r2SCAN+rVV10 gives Ba2CaBi2 [I-42d] a mean atomic volume of 41.5 A^3/atom.
r2SCAN+rVV10 gives Pt2SiS6 [Pnnm] a mean atomic volume of 17.4 A^3/atom.